- pristine ($\bar{1}$11) facet of m-HfO$_{2}$, Si atom (bonded to O and 3 C) of intact adsorbed SiMe3(OMe), θ = 0.76 nm⁻²: PBEsol ΔSCF on r2SCAN+rVV10 geometries (remark: not checked against measurements) core-level Si 2p3/2 binding-energy shift (relative to Si bonded to O and 3 C in gaseous SiMe3(OMe)) 0.43 eV
- cubic Y2O3 in Ia-3, interstitial O next to interstitial O, charge -1, spin 1/2, about C1 symmetry, nucleus: O with 1 O at 1.46 Å and 3 Y at 2.21 to 2.39 Å, part of the defect, 5.63 Å from the atom with the most spin: r2SCAN on HSE06 geometries (remark: this charge is never the stable one) ¹⁷O quadrupole coupling constant -18.2 MHz, integrated spin magnetization in the atom's Voronoi volume 0.001 electrons
- vapor-phase conversion of CoCl$_{2}$ and N$_{2}$O to CoOCl$_{2}$ and N$_{2}$ via oxygen transfer: transition-state theory with Eckart tunneling on ωB97M-V//ωB97X-D3(BJ) (remark: this method missed its lab check on rates; a far lower saddle may exist) log10 k$_{HPL}$ at 100 °C (k in cm³/molecule/s) -32.5, log10 k$_{HPL}$ at 200 °C (k in cm³/molecule/s) -28.1, log10 k$_{HPL}$ at 300 °C (k in cm³/molecule/s) -25.2, log10 k$_{HPL}$ at 400 °C (k in cm³/molecule/s) -23.1
- monoclinic Ga$_{2}$O$_{3}$, K-on-Ga substitution (KGa), charge +1, spin 3/2, on the Ga site with 4 O at a mean 1.84 Å, about C1 symmetry, nucleus: O with 3 Ga at 1.86 to 1.99 Å, 5.31 Å from the atom with the most spin: r2SCAN on HSE06 geometries (remark: a lower, rearranged state exists) ¹⁷O quadrupole coupling constant 2.54 MHz, integrated spin magnetization in the atom's Voronoi volume 0.314 electrons